First-principles data

Within r2SCAN+U, CuMg₂Co₃O₈ (R3m, no. 160) is found to have a shear modulus of elasticity of 68.0 GPa, a Young modulus of 183 GPa, a Poisson coefficient of 0.34, a theoretical density of 5.16 g/cc, a K of 193 GPa and a universal anisotropic index of 1.5.
MnRh₄Al₃ (I4/mmm, no. 139) was studied in r²SCAN, where its shear modulus of elasticity equals 114 GPa, its Young modulus equals 289 GPa, its Poisson coefficient equals 0.27, its theoretical density equals 8.48 g/cc, its K equals 206 GPa and its universal anisotropic index equals 0.03.
Ti₄Au₃Al₂ (C2/m, no. 12) was studied in r²SCAN, where its shear modulus of elasticity equals 54.0 GPa, its Young modulus equals 142 GPa, its Poisson coefficient equals 0.32, its theoretical density equals 9.32 g/cc, its K equals 126 GPa and its universal anisotropic index equals 1.8.
Within r²SCAN, CaCF (C2/m, no. 12) is found to have a shear modulus of elasticity of 20.5 GPa, a Young modulus of 55.8 GPa, a Poisson coefficient of 0.36, a theoretical density of 2.67 g/cc, a K of 66.6 GPa and a universal anisotropic index of 12.